DFT results

Formula  Symmetry  Case  observed  Functional  Work function [eV]
hcp Hf  P63/mmc, #194  (11-20) surface, 9.6 Å film  Hf (hcp, P63/mmc): work function = 3.6 eV (polycrystal)  PBE  3.18